Ga6GeAs4Te5 (Imm2) was studied in r²SCAN, where its shear modulus μ equals 29 GPa and its E equals 72 GPa.

Within r²SCAN, NaNbO<sub>3</sub> (sodium niobate) (No. 26) is found to have a shear modulus μ of 63 GPa and an E of 155 GPa.

ZnHgCuAgBr<sub>6</sub> (No. 5) was studied in r2SCAN+rVV10, where its shear modulus μ equals 5 GPa and its E equals 14 GPa.

BaAg9 (C2/m) was studied in PBEsol, where its shear modulus μ equals 24 GPa and its E equals 64 GPa.

Within r²SCAN, MgRu2RhIr2 (P4mm) is found to have a shear modulus μ of 143 GPa and an E of 360 GPa.

RbBaP (P-421m) was studied in r2SCAN+rVV10, where its shear modulus μ equals 6 GPa and its E equals 17 GPa.

Within r2SCAN+rVV10, WBiSbO<sub>6</sub> (No. 29) is found to have a shear modulus μ of 52 GPa and an E of 121 GPa.

Within r2SCAN+rVV10, ZnHg<sub>3</sub>S<sub>4</sub> (No. 152) is found to have a shear modulus μ of 19 GPa and an E of 50 GPa.

Within r²SCAN, Ca<sub>6</sub>SrLi<sub>6</sub> (No. 71) is found to have a shear modulus μ of 8 GPa and an E of 21 GPa.

RuPaGe (No. 11) was studied in r²SCAN, where its shear modulus μ equals 34 GPa and its E equals 93 GPa.

Sr4CdSi7 (P-6m2) was studied in r²SCAN, where its shear modulus μ equals 29 GPa and its E equals 73 GPa.

Experiment gives MnO (Fm-3m) a shear modulus of 68.3 GPa (300 K) and a Young's modulus of 176 GPa (polycrystal, 298 K). Within r²SCAN, wurtzite MnO (P63mc) is found to have a shear modulus μ of 23 GPa and an E of 66 GPa.

Within r²SCAN, TiAlLa<sub>3</sub>S<sub>7</sub> (No. 173) is found to have a shear modulus μ of 30 GPa and an E of 77 GPa.

Within PBEsol, Rh<sub>2</sub>Ge (No. 225) is found to have a shear modulus μ of 40 GPa and an E of 113 GPa.

Fe2Cr3O12 (Pbcn) was studied in r2SCAN+U, where its shear modulus μ equals 41 GPa and its E equals 100 GPa.

Within PBEsol, W<sub>2</sub>Na<sub>3</sub>O<sub>7</sub> (No. 36) is found to have a shear modulus μ of 61 GPa and an E of 153 GPa.

Within PBEsol, BeNi<sub>2</sub>Li (No. 225) is found to have a shear modulus μ of 79 GPa and an E of 200 GPa.

Cs3SrSiS4I (P21/c) was studied in r²SCAN, where its shear modulus μ equals 7 GPa and its E equals 18 GPa.

BeH<sub>2</sub> (beryllium hydride) (No. 136) was studied in r²SCAN, where its shear modulus μ equals 73 GPa and its E equals 169 GPa.

Ti<sub>9</sub>N<sub>8</sub> (No. 162) was studied in r²SCAN, where its shear modulus μ equals 169 GPa and its E equals 418 GPa.

BeGe<sub>4</sub>O<sub>9</sub> (No. 11) was studied in r²SCAN, where its shear modulus μ equals 124 GPa and its E equals 314 GPa.

Within r²SCAN, BiGa<sub>4</sub>Sb<sub>3</sub> (No. 121) is found to have a shear modulus μ of 32 GPa and an E of 79 GPa.

W<sub>4</sub>Sc<sub>2</sub>Si<sub>3</sub>C<sub>3</sub> (No. 12) was studied in r²SCAN, where its shear modulus μ equals 86 GPa and its E equals 227 GPa.

Within r2SCAN+U, Cu<sub>10</sub>SrO<sub>6</sub> (No. 14) is found to have a shear modulus μ of 10 GPa and an E of 29 GPa.

Within r2SCAN+U, NiSeO<sub>4</sub> (nickel selenate) (No. 63) is found to have a shear modulus μ of 49.4 GPa and an E of 124 GPa.

TiPd5Au2 (P4/mmm) was studied in r²SCAN, where its shear modulus μ equals 56 GPa and its E equals 152 GPa.

La<sub>2</sub>LiO<sub>3</sub> (No. 71) was studied in r²SCAN, where its shear modulus μ equals 70 GPa and its E equals 178 GPa.

Within r2SCAN+rVV10, BiCdO2F (Pnma) is found to have a shear modulus μ of 21 GPa and an E of 55 GPa.

Dy<sub>9</sub>S<sub>8</sub>F<sub>11</sub> (No. 44) was studied in r2SCAN+rVV10, where its shear modulus μ equals 65 GPa and its E equals 166 GPa.

tetragonal Al2 Bi1 P1 (I-42d, No. 122) was studied in r2SCAN+rVV10, where its shear modulus μ equals 37 GPa and its E equals 94 GPa.

Within r²SCAN, InTlSeS (No. 160) is found to have a shear modulus μ of 23 GPa and an E of 60 GPa.

LiNi20Si2B6 (Fm-3m) was studied in r²SCAN, where its shear modulus μ equals 89 GPa and its E equals 238 GPa.